a free-standing (001) slab of antipolar orthorhombic (Pbca) ZrO2 with 2 cation layers (indexed on a 10.1 × 5.3 × 5.1 Å cell, bare) was studied in r2SCAN+rVV10 (remark: not checked against measurements; the film left that phase as it relaxed, and what it became depends on the search), where its average bond distance in metal layer 1 counting inward from the surface (mean of top and bottom) equals 2.037 Å.
Within rev-vdW-DF2, SiH3F adsorbed on Si-terminated Mo3Si(110) is found to have a ΔZPE_ads of 0.02 eV, a sum of net atomic Bader charges over the adsorbate of -0.42 e, a change in work function due to adsorption of one adsorbate per 1.35 nm² of 0.22 eV and a top harmonic vibrational frequency of the adsorbed species of 2139 cm^-1.
An O atom (bonded to 1 In, 1 Ga and 1 Zn; 2.50 Å from the defect) at interstitial H (charge -1; as a hydroxyl; nearest metals Ga at 2.4 Å, In at 2.6 Å, Ga at 2.7 Å, Ga at 2.9 Å and Zn at 3.1 Å) in amorphous InGaZnO4 (cooled at 3 K/ps) was studied in HSE06 on r2SCAN geometries (remark: such values missed their lab check; a learned potential made the glass; metals trap two of the electrons, and in HSE06 such forms are almost never as stable as charge +1), where its electric quadrupole coupling constant C_Q of the O-17 nucleus equals -5.25 MHz.
Within RPBE on rescaled rev-vdW-DF2 geometries, a single Pd_Al defect 2.8 Å beneath the Al-terminated RuAl(100) surface (remark: the same calculation in rev-vdW-DF2 missed its lab check on pure metals) is found to have a substitutional energy of Pd at the Al site (μ_Pd and μ_Al from the pure solids) of 2.01 eV and a solute segregation energy (zero at the corresponding site 5.8 Å deep, negative where this site is more stable) of -0.26 eV.